* Ba2ScCAs (space group P-6m2), (11-20) surface, 4.2 Å film: GGA-PBE average nearest-neighbor distance ⟨d_NN⟩ 2.664 angstrom, extent of the slab's atomic coordinates along the surface normal 2.756 angstrom, minimum nearest-neighbour distance 2.120 angstrom
* Si3C2Ge (space group Imm2), (100) surface, 4.9 Å film: GGA-PBE average nearest-neighbor distance ⟨d_NN⟩ 1.956 angstrom, extent of the slab's atomic coordinates along the surface normal 4.546 angstrom, minimum nearest-neighbour distance 1.815 angstrom
* monoclinic W-Mo compound WMo6(110) surface (space group C2/m), film thickness 8.6 Å: GGA-PBEsol average nearest-neighbor distance ⟨d_NN⟩ 2.588 angstrom, extent of the slab's atomic coordinates along the surface normal 7.586 angstrom, minimum nearest-neighbour distance 2.503 angstrom
* rhombohedral Ge2PbSi(11-20) surface (space group R3m), film thickness 6.3 Å: GGA-PBE average nearest-neighbor distance ⟨d_NN⟩ 2.484 angstrom, extent of the slab's atomic coordinates along the surface normal 5.251 angstrom, minimum nearest-neighbour distance 2.374 angstrom
* tetragonal ordered ZnS0.8Te0.2(100) surface (space group I-4m2), film thickness 4.0 Å: GGA-PBE average nearest-neighbor distance ⟨d_NN⟩ 2.300 angstrom, extent of the slab's atomic coordinates along the surface normal 3.623 angstrom, minimum nearest-neighbour distance 2.261 angstrom
* Mg2CdZnS4 (space group R-3m), (11-20) surface, 3.7 Å film: GGA-PBEsol average nearest-neighbor distance ⟨d_NN⟩ 2.341 angstrom, extent of the slab's atomic coordinates along the surface normal 3.089 angstrom, minimum nearest-neighbour distance 2.107 angstrom
* trigonal Al2AsInN2(11-20) surface (space group P3m1), film thickness 8.7 Å: GGA-PBEsol average nearest-neighbor distance ⟨d_NN⟩ 2.004 angstrom, extent of the slab's atomic coordinates along the surface normal 8.360 angstrom, minimum nearest-neighbour distance 1.824 angstrom
* hexagonal NbSe2 (niobium diselenide) (space group P63/mmc), 2D slab, number of layers: 3: PBE+D3(BJ) average nearest-neighbor distance ⟨d_NN⟩ 2.592 angstrom, out-of-plane distance between the outermost atoms 15.62 angstrom, average layer-to-layer distance 6.119 angstrom
* tetragonal NbN (niobium nitride) (space group I41md), (110) facet, film thickness 5.1 Å: r²SCAN average nearest-neighbor distance ⟨d_NN⟩ 2.115 angstrom, extent of the slab's atomic coordinates along the surface normal 4.018 angstrom, minimum nearest-neighbour distance 2.091 angstrom
* TiSbSe2Te2 (space group Pm), sheet, 2 layers: PBE+D3(BJ) average nearest-neighbor distance ⟨d_NN⟩ 2.661 angstrom, out-of-plane distance between the outermost atoms 9.583 angstrom, average layer-to-layer distance 6.146 angstrom
* orthorhombic Ta-W compound TaW(010) surface (space group Cmmm), film thickness 11.6 Å: GGA-PBE average nearest-neighbor distance ⟨d_NN⟩ 2.760 angstrom, extent of the slab's atomic coordinates along the surface normal 9.287 angstrom, minimum nearest-neighbour distance 2.711 angstrom
* orthorhombic Co-Cu compound CoCu3(110) surface (space group Pmmm), film thickness 8.1 Å: GGA-PBEsol average nearest-neighbor distance ⟨d_NN⟩ 2.426 angstrom, extent of the slab's atomic coordinates along the surface normal 6.177 angstrom, minimum nearest-neighbour distance 2.295 angstrom
* monoclinic indium gallium sulfide InGaS3(010) surface (space group Cm), film thickness 7.7 Å: GGA-PBE average nearest-neighbor distance ⟨d_NN⟩ 2.301 angstrom, extent of the slab's atomic coordinates along the surface normal 7.550 angstrom, minimum nearest-neighbour distance 2.206 angstrom
* monoclinic CoGeIrSi(100) surface (space group P21), film thickness 14.1 Å: GGA-PBE average nearest-neighbor distance ⟨d_NN⟩ 2.384 angstrom, extent of the slab's atomic coordinates along the surface normal 12.71 angstrom, minimum nearest-neighbour distance 2.341 angstrom
* tetragonal SnF2 (stannous fluoride) (space group P41212), (001) facet, film thickness 10.6 Å: GGA-PBE average nearest-neighbor distance ⟨d_NN⟩ 2.116 angstrom, extent of the slab's atomic coordinates along the surface normal 8.329 angstrom, minimum nearest-neighbour distance 2.078 angstrom
* NaCl-type lithium iodide(110) surface, film thickness 6.4 Å: GGA-PBE average nearest-neighbor distance ⟨d_NN⟩ 2.910 angstrom, extent of the slab's atomic coordinates along the surface normal 4.279 angstrom, minimum nearest-neighbour distance 2.806 angstrom
* trigonal ordered Hg0.25Zn0.75S(11-20) surface (space group P3m1), film thickness 7.7 Å: GGA-PBEsol average nearest-neighbor distance ⟨d_NN⟩ 2.296 angstrom, extent of the slab's atomic coordinates along the surface normal 6.650 angstrom, minimum nearest-neighbour distance 2.233 angstrom
* trigonal ordered Mg0.5Zn0.5Te(11-20) surface (space group P3m1), film thickness 6.7 Å: GGA-PBE average nearest-neighbor distance ⟨d_NN⟩ 2.678 angstrom, extent of the slab's atomic coordinates along the surface normal 4.998 angstrom, minimum nearest-neighbour distance 2.601 angstrom
* CoFe (space group Imma), (010) surface, 7.9 Å film: GGA-PBEsol average nearest-neighbor distance ⟨d_NN⟩ 2.377 angstrom, extent of the slab's atomic coordinates along the surface normal 5.970 angstrom, minimum nearest-neighbour distance 2.351 angstrom
* stishovite (silica), (110) facet, film thickness 9.0 Å: GGA-PBE average nearest-neighbor distance ⟨d_NN⟩ 1.746 angstrom, extent of the slab's atomic coordinates along the surface normal 8.319 angstrom, minimum nearest-neighbour distance 1.682 angstrom
* tetragonal ordered In0.5Ga0.5Se(110) surface (space group P4/mmm), film thickness 11.3 Å: GGA-PBEsol average nearest-neighbor distance ⟨d_NN⟩ 2.748 angstrom, extent of the slab's atomic coordinates along the surface normal 8.918 angstrom, minimum nearest-neighbour distance 2.661 angstrom
* monoclinic CoGePtSi(100) surface (space group P21), film thickness 4.8 Å: GGA-PBEsol average nearest-neighbor distance ⟨d_NN⟩ 2.361 angstrom, extent of the slab's atomic coordinates along the surface normal 3.124 angstrom, minimum nearest-neighbour distance 2.330 angstrom
* NiAgCu2 (space group I-4m2), (100) surface, 3.7 Å film: r²SCAN average nearest-neighbor distance ⟨d_NN⟩ 2.467 angstrom, extent of the slab's atomic coordinates along the surface normal 2.619 angstrom, minimum nearest-neighbour distance 2.415 angstrom
* Co-Ru compound CoRu, slab cut parallel to the (001) plane, thickness ≈ 12 Å, Al substituted for the outermost Ru: GGA-PBEsol average nearest-neighbor distance ⟨d_NN⟩ 2.401 angstrom, out-of-plane distance between the outermost atoms 9.859 angstrom, first-neighbor distance from a substitutional site to the film's host atoms 2.489 angstrom
* trigonal B3N2P(11-20) surface (space group P3m1), film thickness 4.1 Å: GGA-PBEsol average nearest-neighbor distance ⟨d_NN⟩ 1.564 angstrom, extent of the slab's atomic coordinates along the surface normal 3.674 angstrom, minimum nearest-neighbour distance 1.447 angstrom
* tetragonal potassium nickel sulfide KNi2S2(101) surface (space group I4/mmm), film thickness 7.3 Å: GGA-PBE average nearest-neighbor distance ⟨d_NN⟩ 2.393 angstrom, extent of the slab's atomic coordinates along the surface normal 6.260 angstrom, minimum nearest-neighbour distance 2.123 angstrom
* BN (space group F-43m), (110) surface, 3.8 Å film: GGA-PBEsol average nearest-neighbor distance ⟨d_NN⟩ 1.482 angstrom, extent of the slab's atomic coordinates along the surface normal 2.608 angstrom, minimum nearest-neighbour distance 1.452 angstrom
* K2NiF4-type rubidium tetrachlorocadmate(100) surface, film thickness 10.4 Å: GGA-PBEsol average nearest-neighbor distance ⟨d_NN⟩ 2.748 angstrom, extent of the slab's atomic coordinates along the surface normal 8.299 angstrom, minimum nearest-neighbour distance 2.496 angstrom
* ordered Ga0.2Al0.8, slab cut parallel to the (001) plane, approximately 12 Å thick, {311} in cubic notation, with zinc replacing the outermost aluminum: GGA-PBEsol average nearest-neighbor distance ⟨d_NN⟩ 2.690 angstrom, out-of-plane distance between the outermost atoms 10.38 angstrom, first-neighbor distance from a substitutional site to the film's host atoms 2.641 angstrom
* cubic Ga-Cu compound Ga2Cu(110) surface (space group Fm-3m), film thickness 6.1 Å: GGA-PBEsol average nearest-neighbor distance ⟨d_NN⟩ 2.504 angstrom, extent of the slab's atomic coordinates along the surface normal 4.153 angstrom, minimum nearest-neighbour distance 2.499 angstrom
* tetragonal ordered Ge0.5Si0.5O2(100) surface (space group P-421m), film thickness 4.3 Å: GGA-PBEsol average nearest-neighbor distance ⟨d_NN⟩ 1.752 angstrom, extent of the slab's atomic coordinates along the surface normal 4.038 angstrom, minimum nearest-neighbour distance 1.714 angstrom
* monoclinic ordered HfGe0.5Si1.5(100) surface (space group C2), film thickness 6.6 Å: GGA-PBEsol average nearest-neighbor distance ⟨d_NN⟩ 2.630 angstrom, extent of the slab's atomic coordinates along the surface normal 4.568 angstrom, minimum nearest-neighbour distance 2.588 angstrom